Computed values

the surface reaction CH3CCHC(CH3)O* + O* ⟶ CH3CCHC(CH2)O* + OH* on the Mo(110) slab was studied in rev-vdW-DF2 (remark: this method missed its lab check), where its activation barrier from the separately adsorbed reactants equals 1.43 eV. Within r2SCAN+rVV10//rev-vdW-DF2, the surface reaction CH2CH* + O* ⟶ C2H2* + OH* on the Rh(111) slab (remark: the same calculation in rev-vdW-DF2 missed its lab check; a lower path, on which other bonds change too, may exist; the slab's lower magnetic state isn't used) is found to have an activation barrier from the separately adsorbed reactants of 1.24 eV. Within RPBE//rev-vdW-DF2, the reaction RuO(OH)* + H* → RuO* + H2O* on Ru(10-11) (remark: the saddle is only one stage's, and another may be higher; DFT didn't follow the whole path) is found to have an activation barrier from the separately adsorbed reactants of 1.09 eV. the surface reaction WOF4* + H* ⟶ WOF3* + HF* on the W(110) slab was studied in r2SCAN+rVV10//rev-vdW-DF2 (remark: the same calculation in rev-vdW-DF2 missed its lab check; the saddle is only one stage's, and another may be higher; a lower path, on which other bonds change too, may exist; DFT didn't follow the whole path), where its activation barrier from the separately adsorbed reactants equals 2.15 eV. the reaction Al(CH3CH(CH2)CH3)3* + TiBr4* → Al(CH3CH(CH2)CH3)3Br* + TiBr3* on Al-terminated γ-TiAl(110) was studied in rev-vdW-DF2 (remark: this method missed its lab check; the saddle is only one stage's, and another may be higher; DFT didn't follow the whole path), where its activation barrier from the separately adsorbed reactants equals 0.57 eV. IrCl* + H* -> Ir* + HCl* on iridium(111) was studied in optB88-vdW//rev-vdW-DF2 (remark: the same calculation in rev-vdW-DF2 missed its lab check; only an estimate, as no saddle converged; the top lies below the separated reactants or products), where its activation barrier from the separately adsorbed reactants equals 1.99 eV. Within rev-vdW-DF2, Al(C2H5)2* + RuF5* → Al(C2H5)2F* + RuF4* on RuAl(100) (Al termination) (remark: this method missed its lab check; a lower minimum lies just before the saddle) is found to have an activation barrier from the separately adsorbed reactants of 0.33 eV.